KNaPH (P3m1)
functional: TPSS
calculated band gap: 1.27 eV

In2GaAlP4 (I-4)
functional: WC
calculated band gap: 1.33 eV
experiment: Al0.25Ga0.25In0.5P (alloy, F-43m): band gap = 2.25 eV (disordered alloy, at direct-indirect crossover composition)

SrCuO2 (P4/mmm), same cell size and shape as CaCuO2
functional: PBEsol+DMFT
calculated band gap: 0.00 eV
experiment: unstrained SrCuO2 (phase not stated): optical gap = 1.8 eV

Tl2H2I3Br (Fmm2), (001) in-plane biaxial strain of +1%
functional: HSE06
calculated band gap: 3.00 eV

Hf3CN2 (I4/mmm), same cell size and shape as Ti3CN2
functional: PBEsol
calculated band gap: 0.00 eV

WAl (P4/nmm)
functional: GW (G₀W₀@PBEsol)
calculated band gap: 0.00 eV

Mg2AgInTe4 (I-42m)
functional: HSE06
calculated band gap: 2.02 eV

La2O2Se (I4/mmm)
functional: r²SCAN
calculated band gap: 2.97 eV